Calculated properties

Crystal	Method	Remark	Reaction energy at infinite separation of the adsorbed species [eV]
the reaction AlI* + H* → Al* + HI* on Al/Rh-terminated RhAl(110)	optB88-vdW//rev-vdW-DF2	this method puts whole depositions too far uphill	1.87